DFT results

r2SCAN meta-GGA predicts that ThPt₆₃ [#225] has a formation energy of -0.05 eV per atom.

r2SCAN meta-GGA predicts that neutral v_O in NaCu₂Ta₄O₁₂ [#71] (O-rich) has a formation energy of 4.49 eV.

r2SCAN+rVV10 gives a (0 1 1) slab of Na₂TaNbTe₄ [#59] a work function of 4.02 eV.

r2SCAN meta-GGA predicts that PbTa₇O₁₉ [#5] has a density of 8.67 g/cm³, an energy above competing phases of 25 meV/atom and a cohesive energy of 7.07 eV/atom.

a learned potential, on slabs that it relaxed and DFT didn't predicts that Heusler ScCu₂In [#225] (face: (1 0 0)) has a mean surface energy of the equilibrium shape, from slabs that a learned potential relaxed and DFT didn't of 1.74 J/m², a share of the equilibrium shape on its main form of face, from slabs that a learned potential relaxed and DFT didn't of 38 %, a flatness of the equilibrium shape, from slabs that a learned potential relaxed and DFT didn't of 1, an elongation of the equilibrium shape, from slabs that a learned potential relaxed and DFT didn't of 1, a sphericity of the equilibrium shape, from slabs that a learned potential relaxed and DFT didn't of 0.98 and a share of the equilibrium shape on {100}, from slabs that a learned potential relaxed and DFT didn't of 5 %.

r2SCAN meta-GGA predicts that a (0 0 1) slab of PtBe [#123] has a work function of 4.40 eV.

r2SCAN+U predicts that La15AgCu16O48 [I4/mmm] has a density of 7.19 g/cm³ and an energy above competing phases of 47 meV/atom.

r2SCAN meta-GGA predicts that Sr₂SmNbO₆ [#14] (remark: 4f levels left out) has a computed band gap of 3.76 eV.

r2SCAN meta-GGA gives Hf₃Os₂Bi₂ [#139] a volume of 22.3 Å³ per atom.

r2SCAN meta-GGA predicts that a (0001) slab of Ti₆N₇ [#164] has an adsorption energy of whole H2O in r2SCAN of -0.13 eV.

r2SCAN meta-GGA predicts that a (1 1 0) slab of NbPtAl [#74] has a surface energy of 2.25 J/m².

r2SCAN meta-GGA gives MgSnI4 [Imma] a density of 4.44 g/cm³, an energy above competing phases of 13 meV/atom and a cohesive energy of 2.54 eV/atom.